amorphous InGaZnO<sub>4</sub> generated with a cooling rate of 3 K/ps, O atom (bonded to 1 In, 1 Ga and 1 Zn; to 1 In and 1 Ga without the defect; 2.62 Å from the defect) at an O vacancy holding two H (charge 0; as two H on metals; the missing O was bonded to 2 In, 1 Ga and 1 Zn; nearest metals Ga at 1.7 Å, Zn at 2.0 Å, In at 2.2 Å, In at 2.6 Å and Zn at 3.3 Å) by HSE06 on r2SCAN geometries (remark: such values missed their lab check; a learned potential made the glass) -> quadrupole coupling C_Q of ¹⁷O 4.26 MHz